Simulation summary

Calculations on tetragonal YO2 (space group P42/mnm, #136) with DFT (LDA) yield a D(E) averaged from about 0.2 eV below to about 0.2 eV above EF of 1.769 states/eV per atom. With DFT-r2SCAN, we obtain for hexagonal TiPtIn (space group P63/mmc, #194) a D(E) averaged from about 0.2 eV below to about 0.2 eV above EF of 0.631 states/eV per atom.